{"compound": "AgAuBa₂O₄", "space_group": "#12", "method": "DFT-r2SCAN", "theoretical band gap [eV]": 0.95}
{"compound": "Sn5SiC2", "space_group": "R3m", "method": "DFT-HSE06", "density of states within about 0.2 eV of the Fermi level [states/eV per atom]": 0.171}
{"compound": "HgPbSe₂Te₂Zn₂", "space_group": "#8", "method": "DFT-r2SCAN", "theoretical band gap [eV]": 1.24}
{"compound": "AgAsSr₄", "space_group": "#10", "system": "at the lattice parameters of Ba₄AgAs", "method": "rVV10", "theoretical band gap [eV]": 0.00}
{"compound": "Cd₄HgSeTe₄", "space_group": "#160", "system": "+1.5% (0001) biaxial strain, out-of-plane dimension fixed", "method": "DFT-PBEsol", "lowest optical phonon at the zone centre (negative if imaginary) [cm⁻¹]": 18.94}
{"compound": "FeIr₃", "space_group": "#194", "method": "DFT (LDA)", "remark": "not the ground state", "net magnetic moment [μB per atom]": 0.66}
{"compound": "Al₅N₂P₃", "space_group": "#160", "system": "at the lattice parameters of Ga₅N₂P₃", "method": "GW (G0W0@r2SCAN)", "theoretical smallest direct gap [eV]": 1.224}
{"compound": "PdRuSi₂", "space_group": "#225", "method": "HISS", "density of states within about 0.2 eV of the Fermi level [states/eV per atom]": 0.623, "mean Fermi velocity [10⁵ m/s]": 5.295, "elastic constant C11 [GPa]": 143.6, "elastic constant C12 [GPa]": 282.7, "elastic constant C44 [GPa]": 38.29}
{"compound": "B20 NiSi", "system": "ε_[111] = +2.4%, uniaxial", "method": "TASK", "density of states within about 0.2 eV of the Fermi level [states/eV per atom]": 0.291}
{"compound": "WC-type NbN", "space_group": "P-6m2", "method": "AM05", "remark": "without LO-TO splitting", "highest zone-center phonon frequency [cm⁻¹]": 548}
{"compound": "BiCl₆CsCu₂", "space_group": "#148", "system": "at 1 GPa", "method": "DFT (LDA)", "theoretical band gap [eV]": 2.04}
{"compound": "Ga₂HfN₄Zn", "space_group": "#121", "method": "DFT-r2SCAN", "formation energy [eV per atom]": -0.82}
{"compound": "FeSi", "space_group": "#221", "system": "under biaxial strain of -1% in the (110) plane", "method": "DFT-r2SCAN", "volume [Å³ per atom]": 10.0}
{"compound": "RhSbSe", "space_group": "#198", "method": "DFT-HSE06", "theoretical band gap [eV]": 1.21}
{"compound": "rutile SnO2", "space_group": "P42/mnm", "system": "+2% biaxial strain in the (100) plane, other dimensions held", "method": "LC-ωPBE", "theoretical band gap [eV]": 7.87, "experiment": "unstrained SnO2 (P42/mnm): band gap = 3.5 eV (approximate)"}
{"compound": "Ga3Al5", "space_group": "Cmmm", "method": "DFT-HSE06", "remark": "doubtful: it relaxed to a cell whose proportions differ from the given one's by over 8%; without LO-TO splitting", "highest zone-center phonon frequency [cm⁻¹]": 283}
{"compound": "TaNb2SiC4", "space_group": "P3m1", "method": "PET-OMat-S (machine-learned potential)", "shear modulus (Hill average) [GPa]": 55.71, "Young's modulus (Hill average) [GPa]": 152.3, "elastic constant C11 [GPa]": 276.2, "elastic constant C12 [GPa]": 129.9, "elastic constant C13 [GPa]": 140.6, "elastic constant C33 [GPa]": 350.4}
{"compound": "Al₃Bi₂GaP₂", "space_group": "#160", "system": "under biaxial strain of +1.5% in the (0001) plane", "method": "PBEsol+D3(BJ)", "volume [Å³ per atom]": 25.4}
{"compound": "CaCuGa₃", "space_group": "#22", "method": "DFT-HSE06", "volume [Å³ per atom]": 18.8}
{"compound": "Sr3CaRu4P4", "space_group": "I4mm", "method": "DFT-r2SCAN", "remark": "doubtful: the cell and its end members may not have kept one structure", "energy of mixing from SrRuP and CaRuP in the P4/nmm structure [meV/atom]": -0.302}
{"compound": "Ag₂S₃Si", "space_group": "#9", "system": "ε_[010] = -2%, uniaxial", "method": "DFT-PBEsol", "remark": "doubtful", "static dielectric constant": 10.2}
{"compound": "BIn₃N₄", "space_group": "#215", "method": "DFT-r2SCAN", "density [g/cm³]": 6.832, "mean distance to the nearest neighbour [Å]": 1.836, "lattice constant a [Å]": 4.641, "mean distance from the B site to its 4 nearest neighbours [Å]": 1.642}
{"compound": "ordered Sn₀.₂₅Ge₀.₇₅O", "space_group": "#1", "system": "under biaxial strain of +0.75% in the (001) plane", "method": "DFT-HSE06", "theoretical band gap [eV]": 2.44}
{"compound": "AgBiSTe", "space_group": "#160", "method": "DFT-PBEsol", "remark": "doubtful", "mean electronic relative permittivity": 27.47, "long-wavelength refractive index (mean over directions)": 5.241}